First-principles data

amorphous In-Ga oxide (In:Ga = 1:2), O atom (bonded to 2 In and 1 Ga; 3.51 Å from the defect) at an O vacancy (charge 0; the missing O was bonded to 2 In and 2 Ga; nearest metals In at 1.8 Å, Ga at 2.1 Å, Ga at 2.1 Å, In at 2.6 Å and Ga at 3.3 Å) / HSE06 on r2SCAN geometries (remark: such values missed their lab check; a learned potential made the glass) / quadrupole coupling C_Q of ¹⁷O: 5.50 MHz
amorphous Ga-Zn oxide (Ga:Zn = 1:2), O atom (bonded to 1 Ga and 3 Zn; 2.76 Å from the defect) at interstitial H (charge +1; as a hydroxyl; nearest metals Ga at 2.4 Å, Zn at 2.5 Å, Zn at 2.6 Å, Zn at 2.8 Å and Ga at 2.9 Å) / HSE06 on r2SCAN geometries (remark: such values missed their lab check; a learned potential made the glass; includes a lasting rearrangement of the glass) / quadrupole coupling C_Q of ¹⁷O: -3.29 MHz
amorphous In-Ga-Zn oxide (In:Ga:Zn = 5:1:6), O atom (bonded to 1 In, 1 Ga and 1 Zn; 3.03 Å from the defect) at an O vacancy holding one H (charge +1; as H on metal; the missing O was bonded to 2 In and 2 Zn; nearest metals Zn at 2.0 Å, In at 2.1 Å, In at 2.1 Å, Ga at 3.7 Å and Ga at 3.7 Å) / HSE06 on r2SCAN geometries (remark: such values missed their lab check; a learned potential made the glass; includes a lasting rearrangement of the glass) / quadrupole coupling C_Q of ¹⁷O: 3.47 MHz
non-crystalline In-Ga oxide of metal composition In:Ga = 1:5, O atom (bonded to 3 Ga; 3.73 Å from the defect) at an O vacancy holding one H (charge +1; as H on metal; the missing O was bonded to 1 In and 2 Ga; nearest metals Ga at 1.9 Å, Ga at 2.1 Å, In at 2.2 Å, Ga at 3.6 Å and Ga at 3.6 Å) / r2SCAN (remark: such values missed their lab check; a learned potential made the glass) / quadrupole coupling C_Q of ¹⁷O: 5.36 MHz / field-gradient asymmetry η: 0.53
am-Ga$_2$O$_3$, O atom (bonded to 3 Ga at 1.84 to 1.89 Å) (the 2nd highest in coupling of 4 such), defect-free, quenched sample 5 / r2SCAN (remark: such values missed their lab check; a learned potential made the glass) / quadrupole coupling C_Q of ¹⁷O: 5.99 MHz / field-gradient asymmetry η: 0.13
non-crystalline In-Ga oxide of metal composition In:Ga = 2:1, O atom (bonded to 2 In and 1 Ga; 3.80 Å from the defect) at interstitial H (charge -1; as H on metal; nearest metals In at 1.8 Å, In at 2.0 Å, Ga at 2.7 Å, In at 3.5 Å and In at 3.6 Å) / LAK on r2SCAN geometries (remark: such values missed their lab check; a learned potential made the glass; usually not the lowest form at this charge; includes a lasting rearrangement of the glass) / quadrupole coupling C_Q of ¹⁷O: 4.84 MHz
amorphous Ga-Zn oxide (Ga:Zn = 5:1), O atom (bonded to 3 Ga at 1.81 to 2.00 Å), defect-free, quenched sample 6 / HSE06 on r2SCAN geometries (remark: such values missed their lab check; a learned potential made the glass) / quadrupole coupling C_Q of ¹⁷O: 5.17 MHz
amorphous In-Ga-Zn oxide (In:Ga:Zn = 2:3:1), O atom (bonded to 2 In, 1 Ga and 1 Zn; 1.82 Å from the defect) at interstitial H (charge +1; as a hydroxyl; nearest metals Ga at 2.5 Å, Zn at 2.6 Å, Zn at 2.8 Å, In at 2.9 Å and In at 2.9 Å) / LAK on r2SCAN geometries (remark: such values missed their lab check; a learned potential made the glass) / quadrupole coupling C_Q of ¹⁷O: -1.77 MHz
amorphous In-Zn oxide (In:Zn = 5:1), O atom (bonded to 4 In; 3.92 Å from the defect) at an O vacancy holding one H (charge -1; as H on metal; the missing O was bonded to 3 In; nearest metals In at 1.8 Å, In at 2.1 Å, In at 2.4 Å, In at 3.4 Å and In at 3.6 Å) / LAK on r2SCAN geometries (remark: such values missed their lab check; a learned potential made the glass; it may ionize in a larger cell; metals trap two of the electrons, and in HSE06 such forms are almost never as stable as charge +1) / quadrupole coupling C_Q of ¹⁷O: 1.99 MHz
a-InGaZnO (In:Ga:Zn = 4:1:1), O atom (bonded to 3 In; 2.91 Å from the defect) at an O vacancy holding one H (charge +1; as H on metal; the missing O was bonded to 4 In; nearest metals In at 2.1 Å, In at 2.2 Å, In at 2.3 Å, In at 2.8 Å and In at 3.8 Å) / HSE06 on r2SCAN geometries (remark: such values missed their lab check; a learned potential made the glass) / quadrupole coupling C_Q of ¹⁷O: 5.16 MHz
non-crystalline In-Zn oxide of metal composition In:Zn = 2:1, O atom (bonded to 1 In and 2 Zn at 1.92 to 2.08 Å), defect-free, quenched sample 4 / HSE06 on r2SCAN geometries (remark: such values missed their lab check; a learned potential made the glass) / quadrupole coupling C_Q of ¹⁷O: 4.39 MHz
non-crystalline In-Zn oxide of metal composition In:Zn = 1:2, O atom (bonded to 1 In and 3 Zn; 2.05 Å from the defect) at an O vacancy (charge +2; the missing O was bonded to 5 Zn; nearest metals Zn at 2.0 Å, Zn at 2.1 Å, Zn at 2.1 Å, Zn at 2.5 Å and Zn at 2.5 Å) / LAK on r2SCAN geometries (remark: such values missed their lab check; a learned potential made the glass; includes a lasting rearrangement of the glass) / quadrupole coupling C_Q of ¹⁷O: -2.87 MHz